Simulation summary

PBEsol run on MnO (R3m, #160) finished: maximum phonon frequency at Γ (simulation cell) = 481.7 1/cm, maximum local spin moment = 3.682 Bohr magnetons; vs lab value: MnO (Fm-3m): ordered moment = 5 μB (for Mn, neutron diffraction)
r2SCAN run on vacancy-ordered double perovskite Cs₂HfBr₆ finished: maximum phonon frequency at Γ (simulation cell) = 199.8 1/cm
MACE-MPA-0 (machine-learned potential) run on Ru₂CoNi₂ (C2/m, #12) finished: maximum phonon frequency at Γ (simulation cell) = 251.2 1/cm, formation energy referenced to the R3̄m phases of Ru₂Co₃ and Ru₂Ni₃ = 5.609 meV/atom
SevenNet-l3i5 (machine-learned potential) run on ordered Ag₂Sn₀.₅Ge₀.₅ (P1, #1) finished: maximum phonon frequency at Γ (simulation cell) = 121.7 1/cm, formation energy referenced to the C2/m phases of Ag₂Sn and Ag₂Ge = -0.033 meV/atom
PBEsol run on AgVO₃ (R3̄, #148) finished: maximum phonon frequency at Γ (simulation cell) = 768.0 1/cm
r2SCAN run on NiPtF₆ (R3̄, #148) finished: maximum phonon frequency at Γ (simulation cell) = 587.1 1/cm, maximum local spin moment = 1.735 Bohr magnetons
HISS run on Ga₂CO (P4̄m2, #115) finished: maximum phonon frequency at Γ (simulation cell) = 806.7 1/cm
PET-OMat-S+D3(BJ) (machine-learned potential) run on Hg₄STeSe₂ (Cm, #8) finished: maximum phonon frequency at Γ (simulation cell) = 249.6 1/cm, formation energy referenced to the Cm phases of Hg₄SSe₃ and Hg₄STe₃ = 5.066 meV/atom
r2SCAN run on SrCuSb (P6₃/mmc, #194) finished: maximum phonon frequency at Γ (simulation cell) = 184.1 1/cm
r2SCAN run on Mg2Zn3S3Se2 (Cm) finished: maximum phonon frequency at Γ (simulation cell) = 362.0 1/cm, formation energy referenced to the Cm phases of Zn₅S₃Se₂ and Mg₅S₃Se₂ = 24.87 meV/atom
r2SCAN+rVV10 run on W₄Se₅STe₂ (Cm, #8) finished: maximum phonon frequency at Γ (simulation cell) = 388.2 1/cm, formation energy referenced to the Imm2 phases of W₂S₃Te and W₂Se₃Te = 4.956 meV/atom
HSE06 run on ScBiO₄ (P2/c, #13) finished: maximum phonon frequency at Γ (simulation cell) = 699.3 1/cm
r2SCAN run on Sc4N2O3 (C2/m) finished: maximum phonon frequency at Γ (simulation cell) = 774.1 1/cm
r2SCAN run on YScO₃ (R3c, #161) finished: maximum phonon frequency at Γ (simulation cell) = 649.1 1/cm
r2SCAN run on Ga₄AsN₃ (P4̄3m, #215) finished: maximum phonon frequency at Γ (simulation cell) = 536.2 1/cm, formation energy referenced to the F4̄3m phases of GaAs and GaN = 304.4 meV/atom
r2SCAN run on Ca₄BiSeSI (I4̄m2, #119) finished: maximum phonon frequency at Γ (simulation cell) = 220.0 1/cm
r2SCAN+D3(BJ)-ATM run on Sc3Al3PNO6 (Cm) finished: maximum phonon frequency at Γ (simulation cell) = 725.1 1/cm
HSE06 run on Sr2CaRuO6 (I4/m) finished: maximum phonon frequency at Γ (simulation cell) = 780.0 1/cm, maximum local spin moment = 1.189 Bohr magnetons
MACE-MPA-0 (machine-learned potential) run on LaMo2C2 (I4/mmm) (remark: doubtful: it relaxed to a cell whose proportions differ from the given one's by over 8%) finished: maximum phonon frequency at Γ (simulation cell) = 349.4 1/cm
HSE06 run on Mg₂SiGeSb₄ (I4̄, #82) finished: maximum phonon frequency at Γ (simulation cell) = 340.8 1/cm, formation energy referenced to the I4̄2d phases of MgGeSb₂ and MgSiSb₂ = -0.275 meV/atom
PET-OMat-S (machine-learned potential) run on SrCaNi2Si2 (P4mm) (remark: doubtful: it relaxed to a cell whose proportions differ from the given one's by over 8%) finished: maximum phonon frequency at Γ (simulation cell) = 341.7 1/cm
r2SCAN run on ordered Al₀.₇₅In₀.₂₅N (P4̄3m, #215) finished: maximum phonon frequency at Γ (simulation cell) = 701.6 1/cm, formation energy referenced to the F4̄3m phases of AlN and InN = 59.28 meV/atom
HISS run on Li₂CdSnSe₄ (I4̄2m, #121) finished: maximum phonon frequency at Γ (simulation cell) = 350.5 1/cm
r2SCAN run on TiSnO₄ (I4₁md, #109) finished: maximum phonon frequency at Γ (simulation cell) = 780.4 1/cm, formation energy referenced to the P42/mnm phases of SnO₂ and TiO₂ = 41.75 meV/atom
PET-MAD-S 1.6 (machine-learned potential) run on TiNb3Pd8 (Immm) finished: maximum phonon frequency at Γ (simulation cell) = 243.7 1/cm
PBEsol run on Ag₂AlBTe₄ (I4̄, #82) finished: maximum phonon frequency at Γ (simulation cell) = 492.7 1/cm
HSE06 run on Cu6AsN (Fm-3m) finished: maximum phonon frequency at Γ (simulation cell) = 609.9 1/cm
MACE-MPA-0+D3(BJ) (machine-learned potential) run on YOI (R3̄m, #166) finished: maximum phonon frequency at Γ (simulation cell) = 458.5 1/cm
PBEsol run on ordered Mg₀.₅Cd₀.₅Se (P1, #1) finished: maximum phonon frequency at Γ (simulation cell) = 300.7 1/cm
PET-OMat-S+D3(BJ) (machine-learned potential) run on ordered Sb₂Te₀.₇₅S₂.₂₅ (Pm, #6) finished: maximum phonon frequency at Γ (simulation cell) = 312.3 1/cm, formation energy referenced to the Pnma phases of Sb₂S₃ and Sb₂Te₃ = 23.82 meV/atom
SevenNet-l3i5 (machine-learned potential) run on TiTe (Pnma, #62) finished: maximum phonon frequency at Γ (simulation cell) = 238.6 1/cm
vdW-DF-C09 run on CsKPbF6 (P3m1) finished: maximum phonon frequency at Γ (simulation cell) = 487.8 1/cm